Simulation summary

| compound | space group | case | functional | result |
|---|---|---|---|---|
| tetragonal InHfN₂ | P4/mmm | - | DFT (r2SCAN) | density of electronic states g(E) within roughly 0.4 eV on either side of the Fermi level 0.269 states/eV per atom; G_VRH 85.78 GPa; E_VRH 226.2 GPa; largest normal-mode wavenumber at the simulation cell's Brillouin-zone center 505.9 cm-1; HfN–InN mixing energy (Fm3̄m endmembers as reference) 200.3 meV per atom; Hill-averaged Poisson ratio 0.319 |
| monoclinic TiHf₂N₂ | C2/m | - | DFT (PBEsol) | density of electronic states g(E) within roughly 0.4 eV on either side of the Fermi level 0.519 states/eV per atom; largest normal-mode wavenumber at the simulation cell's Brillouin-zone center 546.0 cm-1 |
| MgRuO4 | Pnc2 | +1.6% biaxial strain in the (001) plane, other dimensions held | r²SCAN-L | density of electronic states g(E) within roughly 0.4 eV on either side of the Fermi level 0.677 states/eV per atom; strain-induced change in total energy 5.110 meV per atom; mean in-plane normal stress in the tension-positive convention 5.183 GPa |
| monoclinic Y₅LaCl₆ | Cm | - | rVV10 | density of electronic states g(E) within roughly 0.4 eV on either side of the Fermi level 1.024 states/eV per atom; G_VRH 11.96 GPa; E_VRH 31.40 GPa; largest normal-mode wavenumber at the simulation cell's Brillouin-zone center 267.0 cm-1; YCl–LaCl mixing energy (R3̄m endmembers as reference) 1.736 meV per atom; Hill-averaged Poisson ratio 0.313 |
| tetragonal IrCuAl₄ | I422 | - | DFT (LDA) | density of electronic states g(E) within roughly 0.4 eV on either side of the Fermi level 0.392 states/eV per atom |
| YScW10 | C2/m | - | hybrid DFT (HSE06) | density of electronic states g(E) within roughly 0.4 eV on either side of the Fermi level 0.524 states/eV per atom; ScW₅–YW₅ mixing energy (Cmmm endmembers as reference) 4.684 meV per atom |
| hexagonal Cu₂Nb | P6/mmm | - | DFT (r2SCAN) | density of electronic states g(E) within roughly 0.4 eV on either side of the Fermi level 0.349 states/eV per atom |
| IrRhPt10 | I4/mmm | at 3 GPa | LDA (VWN) | density of electronic states g(E) within roughly 0.4 eV on either side of the Fermi level 1.465 states/eV per atom |